DFT results

1. monoclinic W2VNbS7Se (space group #6): LDA+SOC (remark: doubtful: it includes the strain energy of another functional's geometry) energy of mixing from Nb2W2S7Se and V2W2S7Se in the Pm structure 9.560 meV/atom